Computed values

[SevenNet-l3i5+D3(BJ) (machine-learned potential)] Kr (P63/mmc), at 8 GPa: H − H_fcc = -2.440 meV atom⁻¹